DFT results

Mg2GaSbN4 [#31], substitutional In impurity at the Mg site, 1 in 8 by hybrid DFT (HSE06) -> calculated widest band gap in the vicinity of the Fermi level 2.165 eV, calculated gap between the highest occupied and lowest unoccupied levels 0.000 eV
hafnium gallium sulfide HfGaS [#129], neutral vacant Hf site, 24-atom cell by r²SCAN+SOC -> DOS within ~0.4 eV of EF 0.425 states/eV per atom